Calculated properties

At the r2SCAN+rVV10 level, SiP4H8 (space group P2_1/c, monoclinic) shows a Si 3p PDOS per atom integrated over occupied states of 2.4, a P 3p PDOS per atom integrated over occupied states of 3.5, a centre of gravity of the occupied P 3p states with respect to the top of the valence band of -2.55 eV, a H 1s PDOS per atom integrated over occupied states of 1.0 and a centre of gravity of the occupied H 1s states with respect to the top of the valence band of -5.52 eV.
At the r2SCAN+rVV10 level, Ca2TeS (space group R-3m, rhombohedral) shows an effective hole mass parallel to the ab plane of 0.52 m_e and a hole effective mass along c of 1.2 m_e.
At the r2SCAN level, Y2IrGa2 (space group C2/m, monoclinic) shows a nearest-neighbour bond length d(Ir–Ga) of 2.48 Å, a Ga–Ga nearest-neighbor distance of 2.60 Å and a nearest-neighbour bond length d(Y–Ga) of 2.99 Å.
At the HSE06 level, AsSeBr (space group P21/m) shows a theoretical direct gap Eg^dir of 1.64 eV and a theoretical band gap with SOC of 1.56 eV.